At the PET-MAD-S 1.6 (machine-learned potential) level, SrSn4(110) (Cmcm, orthorhombic) (4.6 Å film) shows a surface energy of 0.5 J/m2. According to HSE06 hybrid DFT, the (10-10) surface of BaMgCu2 (P63/mmc) (7.8 Å film) (remark: doubtful: it includes the strain energy of another functional's geometry) has a surface energy of 0.8 J/m2. According to HSE06 hybrid DFT, ordered Mg0.4Cd0.6Se0.4Te0.6(100) (I-4m2, tetragonal) (8.9 Å film) has a surface energy of 0.3 J/m2. According to MACE-MPA-0 (machine-learned potential), Ca2PtAu(110) (P4/mmm, tetragonal) (7.4 Å film) has a surface energy of 0.6 J/m2. At the PET-OMAD-S (machine-learned potential) level, the (001) surface of Ta2Mo2C3 (C2/m) (5.2 Å film) shows a surface energy of 2.3 J/m2. According to EAM (force field), Cu4Al(100) (P21/m, monoclinic) (8.4 Å film) has a surface energy of 1.5 J/m2. At the r2SCAN meta-GGA level, the (100) surface of Sr4BiTe2Br (I4/mmm) (13.2 Å film) shows a surface energy of 0.3 J/m2. According to HSE06 hybrid DFT, Nb3In(110) (P4/mmm, tetragonal) (12.0 Å film) (remark: doubtful: it includes the strain energy of another functional's geometry) has a surface energy of 2.0 J/m2. According to vdW-DF2, the (11-20) surface of GeC (P-6m2) (8.0 Å film) (remark: doubtful: it includes the strain energy of another functional's geometry) has a surface energy of 1.6 J/m2. According to BEEF-vdW, ScNiGa2(001) (Cmcm, orthorhombic) (12.8 Å film) (remark: doubtful: it includes the strain energy of another functional's geometry) has a surface energy of 1.6 J/m2. At the MACE-MPA-0 (machine-learned potential) level, oP10-CrB4(001) (5.7 Å film) shows a surface energy of 2.7 J/m2. According to r2SCAN meta-GGA, CsRh2As2(101) (I4/mmm, tetragonal) (7.7 Å film) has a surface energy of 0.9 J/m2.